Computed values

| Compound | Case | Method | d_min(O–Zr) [Å] | Maximum O–Zr bond length [Å] |
|---|---|---|---|---|
| fluorinated (001) surface of monoclinic ZrO2 with a bridging F coverage of 7.5 nm⁻² | surface O atom (bonded to 3 Zr; 1.8 Å below the surface's top heavy atom; one of 4 alike) | r²SCAN+rVV10 | 2.05 | 2.23 |